DFT results

We ran DFT (r2SCAN) on Ti4Pd3Al2 (C2/m) and found that its volume is 15.5 Å³/atom.